α-cristobalite SiO2(101) surface with 4.9 single silanol groups per nm², band of the symmetric C-H stretch of CH3 bonded to Si (3 modes per cell) at the reacting site before the step O-SiMe3* + InMe3 → O-InMe2* + SiMe4 (earlier: SiMe3(NMe2) binds at O-H and loses NMe2 as HNMe2), 1.6 nm² per periodic cell by rev-vdW-DF2 => mean bond length ⟨r⟩ of the stretching bonds 1.103 Å
β-Si3N4(0001) with NH2 and NH coverages of 6.0 and 6.0 nm⁻², band of the C-C stretch of CH bonded to two C (mixed with the Si-C stretch of C bonded to two C and Si; bend of CH bonded to two C; the 3rd highest in wavenumber of 3 such; one mode per cell) at the reacting site after the step N-H* + SiPh(OMe)3 → N-SiPh(OMe)2* + MeOH, 1.5 nm² per periodic cell by r²SCAN+rVV10 (remark: the product may have lower forms) => mean bond length ⟨r⟩ of the stretching bonds 1.398 Å, k_∥ (Cartesian, interatomic, along the bond) 30.8 eV/Å², participation of the named motion in the band 35 %